[HSEsol] GaCr₂Ti₂S₈ (Imm2, no. 44), neutral antisite Ga on the Cr sublattice, 26-atom supercell: net spin moment of the cell = 11 μB, largest spin moment on one atom = 2.912 μB
[r²SCAN] Pd₃Mn₂ (I4/mmm, no. 139), Pt atom occupying a Pd lattice site (next to 5 Mn and 9 Pd), doped with 16.7% platinum (remark: not the ground state): net spin moment of the cell = 18.54 μB, largest spin moment on one atom = 4.214 μB
[r²SCAN+rVV10] Ga₈TeSe₅S₂ (P3m1, no. 156), neutral antisite S on the Ga sublattice (site 7 of 8), 48-atom supercell: net spin moment of the cell = 0.912 μB, largest spin moment on one atom = 0.219 μB
[r²SCAN] Tl₂AgAsSe₄ (P1, no. 1), neutral antisite As on the Se sublattice (site 3 of 4), 32-atom supercell: net spin moment of the cell = 1 μB, largest spin moment on one atom = 0.194 μB
[r²SCAN+D4] Cu3PS2Se2 (Pmn21), Bi substituting for Se (site 1 of 2), 1 in 8: net spin moment of the cell = 1 μB, largest spin moment on one atom = 0.196 μB
[mBEEF] K5AgO2Cl2 (Cmmm), neutral K vacancy (13-fold site), 30-atom cell: net spin moment of the cell = 1 μB, largest spin moment on one atom = 0.177 μB
[DFT-LDA] RuSrP₂O₈ (C2/m, no. 12), N atom occupying an O lattice site (site 1 of 3), doped with 12.5% nitrogen: net spin moment of the cell = 1 μB, largest spin moment on one atom = 0.558 μB
[optB88-vdW] WZn₂MgO₆ (R3, no. 146), neutral interstitial H, 40-atom supercell (remark: doubtful: a missing or small moment may come from starting with too little spin, or none): net spin moment of the cell = 0.002 μB, largest spin moment on one atom = 0.000 μB
[r²SCAN] Hg₄Ag₅P₈Cl₅ (C2/m, no. 12), neutral Ag-site vacancy (3-fold site), 44-atom supercell (remark: doubtful): net spin moment of the cell = 0.000 μB, largest spin moment on one atom = 0.000 μB
[GGA-PBEsol] D03 GaFe₃, Cu atom occupying a Fe lattice site (next to 8 Fe), 1 out of 24 (remark: doubtful): net spin moment of the cell = 44.91 μB
[PBEsol+SOC] cubic silicon nitride, Rh atom occupying a Si lattice site (4-fold site), doped with 16.7% rhodium (remark: doubtful: the moment doesn't fit the electron count, so bands are partly filled on this k-mesh): net spin moment of the cell = 0.502 μB, largest spin moment on one atom = 0.310 μB, largest orbital moment on one atom, in size = 0.068 μB
[rev-vdW-DF2] Ge₆SSe₄Te (P3m1, no. 156), neutral antisite Se on the Ge sublattice (site 6 of 6), 48-atom supercell: net spin moment of the cell = 0.044 μB, largest spin moment on one atom = 0.022 μB
[r²SCAN] Cu₃K₂Se₄O₁₂ (P1̄, no. 2), neutral Cu-site vacancy (site 1 of 2), 42-atom supercell: net spin moment of the cell = 3 μB, largest spin moment on one atom = 0.723 μB
[GGA-PBEsol] PbCd7S8 (Amm2), neutral Cd vacancy (site 3 of 4), 32-atom cell (remark: doubtful): net spin moment of the cell = 0.260 μB, largest spin moment on one atom = 0.048 μB
[GGA-PBEsol] MnRb₂Br₄ (I4/mmm, no. 139), Sr atom occupying a Rb lattice site, 1 out of 8 (remark: doubtful): net spin moment of the cell = 0.059 μB, largest spin moment on one atom = 4.197 μB
[TASK] Ti₂HfMgO₇ (C2, no. 5), neutral interstitial Li, 33-atom supercell: net spin moment of the cell = 1 μB, largest spin moment on one atom = 0.450 μB